According to PBEsol ΔSCF on r2SCAN+rVV10 geometries, a surface Ga atom (bonded to 3 O, and to N of the adsorbate; 1.0 Å below the adsorbate-free surface's top heavy atom) beside the adsorbed product of the step O-Ta(NMe2)4* + H2O → O-Ta(NMe2)3(OH)* + HNMe2 (earlier: Ta(NMe2)5 binds at O-H and loses NMe2 as HNMe2) on am-InGaZnO<sub>4</sub> with a surface OH concentration of 6.9 per nm² (coverage = 0.86/nm2) (remark: its lab check passed, but had no case like this; one small patch, and a learned potential made the glass; the surface is metastable, as it has a lower form; the product may have lower forms) has a ΔBE(Ga 2p3/2) vs. the substrate peak of 0.21 eV.

According to PBEsol ΔSCF on r2SCAN+rVV10 geometries, a Ga atom (in C2H6Ga; bonded to 2 C, and to 2 O of the surface) of the adsorbed product of the step O-H* + GaMe3 → O-GaMe2* + CH4 on hydroxylated (-111) surface of monoclinic ZrO<sub>2</sub> with 4.5 bridging OH groups per nm² (coverage = 0.75/nm2) (remark: not checked against measurements; the product may have lower forms) has a Ga 2p3/2 binding energy shift relative to Ga bonded to 3 C in gas-phase trimethylgallium of -1.88 eV.

At the r2SCAN ΔSCF on r2SCAN+rVV10 geometries level, a Ga atom (bonded to 3 C, and to 3 W of the surface) of intact adsorbed GaEt3 on pristine W(110) (coverage = 0.88/nm2) (remark: not checked against measurements; at best metastable, as a reacted form is lower) shows a ΔBE(Ga 2p3/2) + Φ(adsorbate-free surface), relative to Ga coordinated to 3 C in gaseous GaEt3 of -1.89 eV, an initial-state part of the Ga 2p3/2 shift (relative to Ga bonded to 3 C in gaseous GaEt3, after adding the adsorbate-free surface's work function) of 1.04 eV and a final-state (screening) part of the Ga 2p3/2 shift (relative to Ga bonded to 3 C in gaseous GaEt3, after adding the adsorbate-free surface's work function) of -2.93 eV.

According to PBEsol ΔSCF on r2SCAN+rVV10 geometries, a surface Ga atom (bonded to 3 As, and to C of the adsorbate; 0.1 Å below the adsorbate-free surface's top heavy atom) beside reacted GaEt3 (split into C4H10Ga (on As) and C2H5 (on Ga)) on bare GaAs(110) (coverage 0.74 per nm²) (remark: its lab check passed, but had no case like this; other products may be lower) has a ΔBE(Ga 2p3/2) vs. the substrate peak of -0.37 eV.

According to PBEsol ΔSCF on r2SCAN+rVV10 geometries, a surface Ga atom (bonded to 3 N, and to C of the adsorbate; level with the adsorbate-free surface's top heavy atom; one of 2 alike) beside intact adsorbed MgCp2 on GaN(10-10) (clean surface) (coverage = 1.01/nm2) (remark: its lab check passed, but had no case like this; partly dissociated, with a bond stretched by over 18%) has a ΔBE(Ga 2p3/2) vs. the substrate peak of 0.15 eV.

At the r2SCAN ΔSCF on r2SCAN+rVV10 geometries level, a Ga atom (bonded to 3 C, and to O of the surface) of intact adsorbed GaMe3 on amorphous Si2N2O with 1.7 NH2, 3.4 OH and 3.4 NH per nm² (coverage 0.85 per nm²) (remark: not checked against measurements; one small patch, and a learned potential made the glass; the surface is metastable, as it has a lower form) shows a Ga 2p3/2 binding energy shift relative to Ga bonded to 3 C in gas-phase trimethylgallium of -1.87 eV, an initial-state term of the Ga 2p3/2 BE shift, ref. Ga bonded to 3 C in gaseous GaMe3 of -0.86 eV and a gallium 2p3/2 core-level shift, final-state component, relative to Ga bonded to 3 C in gaseous trimethylgallium (TMGa) of -1.01 eV.